With revPBE, we obtain for IrO2 (space group P42/mnm) a near-Fermi-level density of states (DOS, window half-width ≈ 0.2 eV) of 0.483 states/eV per atom.
With DFT (LDA), we obtain for MoSe6SnTi (space group Cm) (remark: doubtful) a near-Fermi-level density of states (DOS, window half-width ≈ 0.2 eV) of 0.432 states/eV per atom.